Simulation summary

cubic yttrium oxide (Ia-3), H_i-Va_O, charge -1, C1 symmetry, local vibrational mode: the 3rd highest of 3; DFT-r2SCAN; fractional contribution of the defect's hydrogen atom to the kinetic energy of the mode 0.96; tilt of the defect H atom's oscillation direction away from ⟨111⟩ 5 deg
zinc-blende InP (F-43m), P on In's site next to P on In's site, charge -2, C1 symmetry, local vibrational mode: the 6th highest of 10 found about its light atoms, mostly of atoms other than the defect's P and P, in a phonon gap; DFT-r2SCAN (remark: further local modes may be missing); modal kinetic energy fraction (one P at 2.23 Å from the defect P) 0.31; squared amplitude of the normalized mass-weighted eigenvector on a P atom close to the defect 0.23; modal kinetic energy fraction (one P at 2.22 Å from the defect P) 0.08; modal kinetic energy fraction (one P at 2.25 Å from the defect P) 0.05
gallium nitride, S_N-Mn_Ga, charge 0, Cs symmetry, local vibrational mode: the 2nd highest of 3, in a phonon gap; DFT-r2SCAN; fractional contribution of the defect's sulfur atom to the kinetic energy of the mode 0.76; mode KE fraction on one Ga (2.23 Å from defect S) 0.10; mode KE fraction on one Ga (2.24 Å from defect S) 0.10; angle of the mode eigenvector to the crystallographic c axis at the defect's sulfur atom 30 deg
4H-silicon carbide (P6_3mc), Va_C-Si_C, 4H polytype, charge -1, C1 symmetry, local vibrational mode: the 2nd highest of 2, in a phonon gap; DFT-r2SCAN; fractional contribution of the defect's silicon atom to the kinetic energy of the mode 0.43; modal kinetic energy fraction (one Si at 2.17 Å from the defect Si) 0.24; modal kinetic energy fraction (one Si at 2.20 Å from the defect Si) 0.19; modal kinetic energy fraction (one Si at 2.16 Å from the defect Si) 0.02; angle of the mode eigenvector to the crystallographic c axis at the defect's silicon atom 81 deg